Simulation summary

With HSE06@PBE, we obtain for AlGa6InN8 (space group P-42m, no. 111) ((001) in-plane biaxial strain of +2.4%) a theoretical Eg^dir of 2.335 eV.
With PET-MAD-S 1.6 (machine-learned potential), we obtain for Al2AsSb (space group R3m) an average volume per atom of 26.2 Å^3/atom.
With MACE-MPA-0+D3(BJ) (machine-learned potential), we obtain for AuAgO8Cl2 (space group R3m) a lowest q = 0 optical phonon frequency ν_opt (minus sign if imaginary) of -78.82 cm-1.
Calculations on GeNiPtSi (space group Pmn21, no. 31) with MACE-MPA-0 (machine-learned potential) yield a VRH shear modulus G of 55.80 GPa and a Hill-averaged Young's modulus of 149.0 GPa.